DFT-r2SCAN gives a Ru-on-Al substitution (Ru_Al) in L12 Al3Sc in #221 (remark: not checked against measurements) a relaxation volume of -2.6 Å³, a slope of the formation energy with tensile biaxial strain in the (001) plane (minimum over orientations) of 21 meV/%, a slope of the formation energy with tensile biaxial strain in the (001) plane (maximum over orientations) of 26 meV/%, a slope of the formation energy with tensile strain under uniaxial stress along [100] (minimum over orientations) of 9 meV/% and a slope of the formation energy with tensile strain under uniaxial stress along [100] (maximum over orientations) of 13 meV/%.
DD-r2SCAN predicts that a Cu-on-In substitution (Cu_In) in bixbyite In2O3 (lowest-energy configuration for each charge state) (remark: the spin is unsure; not checked against measurements) has a relaxation volume (charge +1, Fermi level at the valence band top) of -6.5 Å³ and a relaxation volume (charge +1, Fermi level at the conduction band bottom) of -0.8 Å³.
DD-r2SCAN predicts that F on O's site next to interstitial H in ZrSiO4 in I41/amd (in its lowest form at each charge) (remark: not checked against measurements) has a relaxation volume (charge -1, Fermi level at the valence band top) of 6.2 Å³ and a relaxation volume (charge -1, Fermi level at the conduction band bottom) of 1.9 Å³.
DFT-r2SCAN predicts that a substitutional Ni dopant (Ni_Al) in cubic Al in #225 (remark: the same calculation in PBEsol missed its lab check) has a relaxation volume of -9.3 Å³, a slope of the formation energy with tensile biaxial strain in the (111) plane of 64 meV/% and a slope of the formation energy with tensile strain under uniaxial stress along [100] of 18 meV/%.